Formula & System & Theory & Remark & Result \\
\hline
H-covered Si(001)-2×1, with one Sb atom just under the site & reaction H* + H* → H2(g) (recombinative desorption) at the two atoms of one dimer (Si-H and Si-H), 2.36 nm² cell & rev-vdW-DF2//r²SCAN+rVV10 & not checked against measurements & reaction energy (to the separated products) 1.10 eV; reaction energy (to the adsorbed products, before desorption) 1.07 eV; desorption energy of the gaseous product 0.03 eV \\
reaction CF3C(O)2CHC(CF3)O* → hfac* + O* on Ir(111) & hfac: hexafluoroacetylacetonate & rev-vdW-DF2 & not checked against measurements & reaction energy (each species adsorbed separately) -0.19 eV \\
acetylacetonate detachment step on Al–Co-terminated CoAl(110) (Al(CH3CH(CH2)CH3)2(acac)* → Al(CH3CH(CH2)CH3)2* + acac*) & acac: acetylacetonate & RPBE//rev-vdW-DF2 & this method puts whole depositions too far uphill & reaction energy (each species adsorbed separately) 0.36 eV \\
cleavage of hydrogen from surface-bound SiHF, with SiF and H both staying adsorbed, on NbSi2(10-12) terminated by silicon & - & optB88-vdW//rev-vdW-DF2 & not checked against measurements; the surface itself rearranges & reaction energy (each species adsorbed separately) -0.26 eV \\
reaction EtCpH* → (EtCp)* + H* on Co/Si-terminated CoSi2(110) & EtCpH: 1-ethylcyclopentadiene & optB88-vdW//rev-vdW-DF2 & not checked against measurements & reaction energy (each species adsorbed separately) 0.37 eV \\
clean Mo(110) & reaction [C6H17N2Si]* + Mo(CO)6 → [C6H17N2Si]Mo(CO)5* + CO at a full inhibitor layer of bis(dimethylamino)dimethylsilane (bound by SiMe2(NMe2)2 → SiC6H17N2* + ½ H2; 2.0 per nm²), lateral cell area: 1.54 nm² & r²SCAN+rVV10 & not checked against measurements; other bonds change too & reaction energy (from the separated reactants to the adsorbed products) 0.23 eV; reaction energy (from the separated reactants to the separated products) 0.38 eV \\
loss of one H atom from adsorbed CH2CH to the Al/Ni-terminated NiAl(110) surface, leaving CH2C* and H* & - & optB88-vdW//rev-vdW-DF2 & not checked against measurements & reaction energy (each species adsorbed separately) 0.03 eV \\
Ge(100) (2×1) reconstructed surface with every dimer atom capped by one H & reaction SnCl4 → SnCl3* + Cl*, lateral cell area: 1.28 nm² & rev-vdW-DF2//r²SCAN+rVV10 & not checked against measurements & reaction energy (from the separated reactants to the adsorbed products) -0.80 eV \\
clean Pt(111) & reaction MoO2Cl2 → MoO2Cl* + Cl* at a full inhibitor layer of 3-hexyne (bound by hexyne → C6H9* + ½ H2; 3.0 per nm²), less one molecule per cell,, lateral cell area: 1.67 nm² & optB88-vdW//r²SCAN+rVV10 & not checked against measurements & reaction energy (from the separated reactants to the adsorbed products) -1.22 eV \\
otherwise clean Si(001)-2×1, strained by +1.5% in its plane & reaction SiH2* → SiH* + H* (decomposition of an adsorbed fragment; the group's H moves to a surface Si atom that is two bonds from its site) bridging the two atoms of one dimer (Si and Si), 2.44 nm² cell & RPBE//r²SCAN+rVV10 & not checked against measurements; the path was followed in a higher electronic state & reaction energy 0.17 eV \\
NH2/NH-terminated amorphous Si3N4 (4.3 NH2/nm², 4.3 NH/nm²) & reaction N-H* + Hf(NO3)4 → N-Hf(NO3)3* + HNO3 at a full inhibitor layer of acetic acid (bound by AcOH + NH2* → C2H3O2* + NH3; 4.3 per nm²), lateral cell area: 1.16 nm² & optB88-vdW//r²SCAN+rVV10 & not checked against measurements; its edge-sharing tetrahedra may be unusually reactive; one patch of a glass that a learned potential made; the slab has a lower form & reaction energy (from the separated reactants to the adsorbed products) 0.37 eV; reaction energy (from the separated reactants to the separated products) 0.52 eV \\
clean Ru(0001) & reaction HfCp2Cl2 → Hf(C5H5)2Cl* + Cl* (HfCp2Cl2 = dichlorobis(cyclopentadienyl)hafnium) at a full inhibitor layer of (dimethylamino)trimethylsilane (bound by SiMe3(NMe2) → SiC5H14N* + ½ H2; 1.9 per nm²), lateral cell area: 1.57 nm² & rev-vdW-DF2//r²SCAN+rVV10 & not checked against measurements; a product has no bond to the surface, and might desorb; other bonds change too; the inhibitors move aside, over an unknown barrier & reaction energy (from the separated reactants to the adsorbed products) 0.04 eV \\
reaction CHOH* → HCO* + H* on Ru/Si-terminated CsCl-type RuSi(110) & - & optB88-vdW//rev-vdW-DF2 & not checked against measurements & reaction energy (each species adsorbed separately) -0.18 eV \\
the reaction cyclo[C(CHC)CCCHCH]* → CCHCHC(C)CHC* on Rh(211) & - & RPBE//rev-vdW-DF2 & not checked against measurements & reaction energy (each species adsorbed separately) -0.37 eV \\
amorphous SiO2 with 4.1 F per nm² & reaction F* + BuSH → SBu* + HF (BuSH = butanethiol), 1.45 nm² cell & optB88-vdW//r²SCAN+rVV10 & not checked against measurements; one patch of a glass that a learned potential made; the slab has a lower form & reaction energy (from the separated reactants to the adsorbed products) 0.10 eV; reaction energy (from the separated reactants to the separated products) 0.40 eV; desorption energy of the gaseous product 0.30 eV \\
amorphous InGaZnO4 with 6.9 OH groups per square nanometer & reaction O-ZrCl3* + H2O → O-ZrCl2(OH)* + HCl (co-reactant's ligand exchange; following O-H* + ZrCl4 → O-ZrCl3* + HCl; the grafted Zr is bonded to one O and one OH of the surface), 1.16 nm² slab cell & rev-vdW-DF2//r²SCAN+rVV10 & not checked against measurements; one patch of a glass that a learned potential made; other bonds change too; the reference surface relaxed to a lower form & reaction energy (from the separated reactants to the separated products) 0.39 eV; reaction energy (from the separated reactants to the adsorbed products, before desorption) 0.04 eV; desorption energy of the gaseous product 0.35 eV \\
amorphous HfO2 surface bearing 6.7 OH groups per nm² & reaction O-H* + Hf(MeCp)2Me2 → O-Hf(MeCp)Me2* + MeCpH (Hf(MeCp)2Me2 = dimethylbis(methylcyclopentadienyl)hafnium) at a full inhibitor layer of aniline (bound by aniline + OH* → C6H6N* + H2O; 4.2 per nm²), less one molecule per cell,, lateral cell area: 1.19 nm² & optB88-vdW//r²SCAN+rVV10 & not checked against measurements; a surface atom is drawn up, over an unknown barrier; one patch of a glass that a learned potential made & reaction energy (from the separated reactants to the adsorbed products) 1.16 eV; reaction energy (from the separated reactants to the separated products) 0.49 eV \\
transfer of a single chlorine atom from adsorbed Al(CH3CH(CH3)O)Cl2 to the aluminum-terminated Al3Ti(110) surface leaving adsorbed Al(CH3CH(CH3)O)Cl & - & rev-vdW-DF2 & this method puts whole depositions too far uphill & reaction energy (each species adsorbed separately) 0.30 eV \\
clean Co(0001) & reaction [C2H3O2]* + HfCl4 → Cl* + [C2H3O2]HfCl3* at a full inhibitor layer of acetic acid (bound by AcOH → C2H3O2* + ½ H2; 6.8 per nm²), lateral cell area: 1.47 nm² & rev-vdW-DF2//r²SCAN+rVV10 & not checked against measurements & reaction energy (from the separated reactants to the adsorbed products) -1.08 eV \\
the reaction RuCl3* → RuCl2* + Cl* on Al-terminated RuAl(100) & - & r²SCAN+rVV10//rev-vdW-DF2 & this method puts whole depositions too far uphill; a bond is so stretched that an adsorbate may be little more than its pieces & reaction energy (each species adsorbed separately) -0.52 eV \\
bare W(110) & reaction Ru(dmbd)(CO)3 → Ru(dmbd)(CO)2* + CO* (Ru(dmbd)(CO)3 = tricarbonyl(2,3-dimethylbutadiene)ruthenium), 1.13 nm² cell & optB88-vdW//r²SCAN+rVV10 & not checked against measurements & reaction energy (from the separated reactants to the adsorbed products) -4.57 eV \\
hydroxylated monoclinic ZrO2 (-111) surface with a bridging OH density of 4.5 nm⁻² & reaction [C4H9S]* + Ru(tmm)(CO)3 → [C4H9S]Ru(tmm)(CO)2* + CO (Ru(tmm)(CO)3 = tricarbonyl(trimethylenemethane)ruthenium) at a full inhibitor layer of butanethiol (bound by BuSH + OH* → C4H9S* + H2O; 3.0 per nm²), lateral cell area: 1.33 nm² & r²SCAN+rVV10 & not checked against measurements & reaction energy (from the separated reactants to the adsorbed products) 0.19 eV; reaction energy (from the separated reactants to the separated products) 0.37 eV \\
cleavage of fluorine from surface-bound AlH2F, with AlH2 and F both staying adsorbed, on Al3Ta(110) terminated by aluminum & - & RPBE//rev-vdW-DF2 & this method puts whole depositions too far uphill & reaction energy (each species adsorbed separately) 0.61 eV \\
loss of one H atom from adsorbed RhH(PF3)2 to the Al/Rh-terminated RhAl(110) surface, leaving Rh(PF3)2* and H* & - & optB88-vdW//rev-vdW-DF2 & this method puts whole depositions too far uphill & reaction energy (each species adsorbed separately) -0.25 eV \\
loss of one H atom from adsorbed CH3CH to the Ni/Si-terminated NiSi(111) surface, leaving CH3C* and H* & - & RPBE//rev-vdW-DF2 & not checked against measurements & reaction energy (each species adsorbed separately) 0.07 eV \\
bare TiN(100) surface & reaction [C2H3O2]* + Mo(PhEt)2 → [C2H3O2]Mo(PhEt)* + PhEt (Mo(PhEt)2 = bis(ethylbenzene)molybdenum) at a full inhibitor layer of acetic acid (bound by AcOH → C2H3O2* + ½ H2; 5.6 per nm²), lateral cell area: 1.78 nm² & r²SCAN+rVV10 & not checked against measurements & reaction energy (from the separated reactants to the adsorbed products) 1.52 eV; reaction energy (from the separated reactants to the separated products) 2.01 eV \\
reaction Mo(N(CH3)2)4* → Mo(CH3NCH2)(N(CH3)2)3* + H* on Si-terminated tetragonal MoSi2(112) & - & RPBE//rev-vdW-DF2 & this method puts whole depositions too far uphill & reaction energy (each species adsorbed separately) -0.84 eV \\
the reaction Al(CH3CH(CH2)CH3)(Me-amd)* → Al(CH3CH(CH2)CH3)* + Me-amd* on Al/Ir-terminated IrAl(110) & Me-amd: N,N'-dimethylacetamidinate & RPBE//rev-vdW-DF2 & this method puts whole depositions too far uphill & reaction energy (each species adsorbed separately) -0.13 eV \\
SiHF3* dissociation to SiHF2* and F* on C54-phase TiSi2(131) with mixed Si/Ti termination (indexed with a < b < c) & - & RPBE//rev-vdW-DF2 & not checked against measurements & reaction energy (each species adsorbed separately) -0.91 eV \\
surface reaction NH3* + I* → NH2* + HI* on the Si-terminated NiSi2(111) surface & - & RPBE//rev-vdW-DF2 & not checked against measurements & reaction energy (each species adsorbed separately) 1.05 eV \\
loss of one O atom from adsorbed HCO to the Al/Sc-terminated Al3Sc(111) surface, leaving CH* and O* & - & r²SCAN+rVV10//rev-vdW-DF2 & not checked against measurements & reaction energy (each species adsorbed separately) -2.09 eV \\
hydroxylated wurtzite ZnO(0001), with 5.6 bridging OH per nm² & reaction SiMe3(NMe2) → SiMe3* + NMe2* (SiMe3(NMe2) = (dimethylamino)trimethylsilane), 1.08 nm² cell & HSE06-D3(BJ)//r²SCAN+rVV10 & not checked against measurements; other bonds change too; the polar slab has an unscreened field & reaction energy (from the separated reactants to the adsorbed products, with the surface annealed) -2.00 eV \\